{"compound": "NiRh4La2As3", "space_group": "P-4m2", "method": "r²SCAN", "total magnetic moment per atom [μB per atom]": 0.08}
{"compound": "LuI3", "space_group": "P63/m", "system": "+3.6% shear strain between [0001] and [11-20]", "method": "HSE06+D3", "remark": "doubtful: the differences between the cells may be largely numerical noise or rounding", "CBM effective mass [m_0]": 0.72}